According to r²SCAN+U with spin-orbit coupling, polar corundum FeGaO3 has a net canted moment per magnetic ion of 0.051 μ_B and a canting angle of the magnetic moments of 0.59 degrees.